Simulation summary

[HISS] As2SeTe2, 2D slab: VBM depth below vacuum = 5.4 eV
[PBEsol+D3] Bi2In2Sb2Te9 (space group Cm), 2D slab, 1-layer slab: VBM depth below vacuum = 4.9 eV
[HSE12s] Al5P2As2Sb (space group Cm), (010) surface, 8.0 Å film: VBM depth below vacuum = 5.9 eV
[HSEsol] Ba2SeTe(010) surface (space group Pmmn), 10.2 Å thick film: VBM depth below vacuum = 4.7 eV